| crystal | space group | case | functional | remark | result |
|---|---|---|---|---|---|
| bare Si(001) slab with the (2×1) reconstruction | - | band of the rock of SiH3 bonded to C (mixed with the motion of the slab's own bonds; skeletal bend at C bonded to four Si; the lower in wavenumber of 2 such; one mode per cell) at the reacting site after the step SiH4(g) → SiH3* + H* (at the two atoms of one dimer (bare Si and bare C)), 2.4 nm² per periodic cell | PBEsol | the product may have lower forms | ω_harm 522 cm^-1 |
| β-Si3N4(0001) with 6.0 NH2/nm² and 6.0 NH/nm² | - | band of the rock of NH2 bonded to Si (5 modes per cell) at the reacting site before the step N-H* + Hf(NMe2)4 → N-Hf(NMe2)3* + HNMe2, 1.5 nm² per periodic cell | PBEsol | such values missed their lab check in r2SCAN+rVV10 | mean harmonic wavenumber weighted by IR intensity 866 cm^-1 |
| amorphous SiO2 bearing 2.1 O-bound trimethylsilyl (TMS) groups and 2.1 OH per square nanometer | - | band of the antisymmetric Si-O stretch of O bonded to two Si (the highest in wavenumber of 3 such; one mode per cell), 1.5 nm² per periodic cell | rev-vdW-DF2 | such values missed their lab check in r2SCAN+rVV10; one small patch, and a learned potential made the glass | ω_harm 1084 cm^-1 |
| monoclinic HfO2 | P21/c | Si on Hf's site next to interstitial N, charge +1, C1 symmetry, local vibrational mode: the highest of 4 | HSE06 at r2SCAN's lattice | its lab check passed, but had no case like this | harmonic vibrational wavenumber 1085 cm^-1 |